tetragonal RhCuAl₄ [I422, no. 97], +1% [110] uniaxial strain by AM05 → volume 14.9 Å³ per atom
tetragonal LaGaGe [I4₁md, no. 109] by SevenNet-l3i5 (machine-learned potential) → volume 23.6 Å³ per atom
cubic CuPtNiGa [F4̄3m, no. 216] by SevenNet-l3i5 (machine-learned potential) → volume 13.3 Å³ per atom
Sr2HfZrO6 [P4/mcc] by GGA-PBEsol → volume 13.6 Å³ per atom